- α-Ga2O3, S-for-O substitution (S_O), Δμi = 0 for all elements, relative to the elemental phases: rev-vdW-DF2 with HSE06 band edges (remark: not checked against measurements) E_form (EF at midgap) 4.70 eV, stable charge state q at midgap EF 0.00 e
- MgZn7Se8 (F-43m), Zr on Mg's site, an ordered alloy, with the pure elements as reservoirs: HSE06 hybrid DFT (remark: a hybrid suits this metal reservoir poorly; not checked against measurements) E_form (EF at midgap) 0.94 eV, stable charge state q at midgap EF 2 e, formation energy (charge +2, Fermi level at VBM) -1.56 eV, formation energy (charge +1, Fermi level at VBM) -0.13 eV, formation energy (charge 0, Fermi level at VBM) 2.24 eV